First-principles data

Task: estimate the HISS result for a C vacancy near the interface of SiO2 on 4H-SiC(11-20) (0.8 Å into the 4H-SiC from interface 2, at a site bonded to 1 O + 3 Si) (remark: one site in one model; one charge is only metastable; the same calculation in HSE06 missed its lab check).
Answer: -1/-2 CTL referenced to the 4H-SiC VBM 4.20 eV